At the MEAM (force field) level, AlMg in Pmma shows a mean atomic volume of 20 Å³ per atom. According to HSE06 hybrid DFT, a freestanding sheet of SnZrS4 in P2/m (N = 2 layers) has a computed smallest direct gap of 1.767 eV. According to rev-vdW-DF2, WMoTe4 in Cm has a mean layer spacing of 7.065 Å. At the HSE06 hybrid DFT level, the (11-20) surface of hexagonal diamond Si in P63/mmc (9.5 Å film, hydrogen-capped) shows a VBM depth below vacuum of 5.2 eV. According to DFT (PBEsol), a Sb dopant on a Ge site in Ca4GeN4 in P2_1/c (sublattice concentration 1/4) has a lattice constant a of 9.231 Å, a unit-cell parameter b of 6.043 Å, a lattice parameter c of 11.20 Å, a mean dopant–neighbour distance over the 4 closest atoms of 2.017 Å and a change in average atomic volume of 2.539 %. According to WC, the (111) L12 Co3Ta surface in Pm-3m (film thickness 4.1 Å) has an electronic density of states near the Fermi level (within about 0.2 eV) of 1.869 states/eV per atom. At the DFT-LDA level, the (11-20) B2AsSb surface in R3m (film thickness 8.9 Å) shows a conduction band minimum below the vacuum level of 4.8 eV. According to revPBE, TiGeN2O in Cc (remark: doubtful: it includes the strain energy of another functional's geometry) has a formation enthalpy of -1.0 eV/atom.